Computed values

Crystal; Space group; System; Functional; Average DOS within approximately ±0.2 eV of the Fermi level [states/eV per atom]
RuPtNi2Al2; P4mm; (110) surface, 3.9 Å film; r2SCAN; 0.789
BaGa₂Ge₂(1 0 0); I4/mmm; 17.8 Å thick film; HSE06; 0.310